DFT results

With HSE06, we obtain for a neutral missing Pd atom (12-fold site) in HgPd5Se (space group P4/mmm) (28-atom simulation cell) a DOS within ~0.4 eV of EF of 0.265 states/eV per atom.
With HSE06, we obtain for Al2GaInN4 (space group Amm2) a calculated maximum gap around the Fermi energy of 2.895 eV and a calculated energy gap between occupied and unoccupied states of 2.895 eV.
With PET-MAD-S 1.6 (machine-learned potential), we obtain for ordered AlAs0.6Sb0.4 (space group Imm2) a Debye characteristic temperature from elastic data of 333.3 K.
Calculations on IrBaP(001) (space group Cmce) (11.5 Å slab) with r2SCAN+SOC yield a DOS within ~0.2 eV of EF of 0.714 states/eV per atom.